Calculations on one adsorbed Co atom on a (100)-oriented Cu substrate compressed by 3% along both in-plane directions with transition-state theory on RPBE with r²SCAN+rVV10's prefactor (remark: not checked against measurements; the prefactor is assumed, and may be tenfold off) yield an exchange rate per path with a surface atom at 25 °C of 0.00090 s⁻¹, an exchange rate per path with a surface atom at 100 °C of 1.2 s⁻¹, an exchange rate per path with a surface atom at 250 °C of 4600 s⁻¹ and an exchange rate per path with a surface atom at 400 °C of 440000 s⁻¹.